Simulation summary

Task: estimate the r2SCAN, of the electrons alone result for dolomite-type BaTi(BO₃)₂.
Answer: birefringence 0.232 and index of refraction 1.963

Q: What does r2SCAN, of the electrons alone, at long wavelengths give for SbO(PO₄) (space group C2/c)?
A: The birefringence is 0.057 and the index of refraction is 1.745.

Task: estimate the r2SCAN, of the electrons alone, at long wavelengths result for B₂TeSe₄ (space group I4/m).
Answer: birefringence 0.688 and index of refraction 3.132

Q: What does r2SCAN, of the electrons alone, at long wavelengths give for BiAsO4 (space group P21/m)?
A: The birefringence is 0.176 and the index of refraction is 2.034.
In experiments on BiAsO4 (tetrarooseveltite, scheelite type, I41/a), the refractive index is 2.2 (at 589 nm, mean index).